CdPb3Se2STe (space group Cm) / DFT (r2SCAN) / formation energy: -0.54 eV per atom